{"formula": "Ca2HfO4", "sg": "Pbam", "case": "(100)-oriented surface, thickness t = 11.4 Å", "xc": "r2SCAN+SOC", "theoretical band-gap energy [eV]": 2.94}
{"formula": "MgHf3N", "sg": "Cmcm", "case": "(110)-oriented surface, thickness t = 6.3 Å", "xc": "DFT-PBEsol", "theoretical band-gap energy [eV]": 0.00}
{"formula": "Rh2Pt3", "sg": "I4/mmm", "case": "(101)-oriented surface, thickness t = 8.1 Å", "xc": "AM05", "theoretical band-gap energy [eV]": 0.00}
{"formula": "CdHgZn6Se8", "sg": "Cm", "xc": "DFT (r2SCAN)", "theoretical band-gap energy [eV]": 1.01}
{"formula": "LaNpAu4Ge4", "sg": "Cmmm", "xc": "PBEsol+D3(BJ)-ATM", "theoretical band-gap energy [eV]": 0.00}
{"formula": "IrCuB", "sg": "Fdd2", "case": "(100)-oriented surface, thickness t = 8.6 Å", "xc": "DFT (r2SCAN)", "theoretical band-gap energy [eV]": 0.00}
{"formula": "In4GeS3", "sg": "Pmmn", "case": "(100)-oriented surface, thickness t = 5.5 Å", "xc": "hybrid DFT (HSE06)", "theoretical band-gap energy [eV]": 1.13}
{"formula": "ordered CdSe0.25S0.75", "sg": "P-43m", "xc": "WC", "theoretical band-gap energy [eV]": 0.77}